Calculated properties

[GAM] wurtzite ZnPo (remark: without LO-TO splitting): highest Γ-point phonon frequency = 138 cm⁻¹
[HSE06] AgAu (Pm-3m): calculated band gap = 0.00 eV
[PBEsol+SOC] CrCo2Ge (Fm-3m), -1.5% biaxial strain in the (110) plane: N(E) within ~0.2 eV of EF = 0.600 states/eV per atom, maximum local spin moment = 2.075 μ_B, magnitude of the largest atomic orbital magnetic moment = 0.025 μ_B
[r2SCAN+D3(BJ)] RuEuAs (P4/nmm): atomic volume = 20.5 Å^3/atom